Formula & Method & Result \\
\hline
monoclinic AlGa3N4(010) [wurtzite (11-20)] grown on cubic Cu3VS4(100) & r2SCAN+rVV10 & shortest nearest-neighbor distance across the interface 1.89 Å \\
TaN(11-20) (P-6m2) grown on rhombohedral Fe2O3(0001) & r2SCAN+rVV10 & shortest nearest-neighbor distance across the interface 1.90 Å; interface dipole potential step ΔV 1.19 eV \\
Pmmn CuTe(001) on I-4 ZnIn2Te4(100) & r2SCAN+rVV10 & shortest nearest-neighbor distance across the interface 3.80 Å; interface dipole potential step ΔV -0.121 eV \\
face-centered cubic Au(100) grown on monoclinic Li3TaO4(001), coincidence cell 2 & r2SCAN+rVV10 & shortest nearest-neighbor distance across the interface 2.48 Å; interface dipole potential step ΔV 1.08 eV \\
P6/mmm ScB2(10-11) on P2/c ZnWO4(010) & r2SCAN+rVV10 & shortest nearest-neighbor distance across the interface 1.43 Å; interface dipole potential step ΔV -0.168 eV \\
tetragonal Pt2Si(112) grown on tetragonal InGaSb2(100) [zincblende (110)] & r2SCAN+rVV10 & shortest nearest-neighbor distance across the interface 2.61 Å; interface dipole potential step ΔV 1.26 eV \\
body-centered cubic Ta(110) grown on tetragonal BaMoO4(001), coincidence cell 2 & r2SCAN+rVV10 & shortest nearest-neighbor distance across the interface 1.94 Å; interface dipole potential step ΔV 1.93 eV \\
P63/mmc PdTe(10-10) on I4/mmm BaO2(110) & r2SCAN+rVV10 & shortest nearest-neighbor distance across the interface 3.27 Å; interface dipole potential step ΔV 1.73 eV \\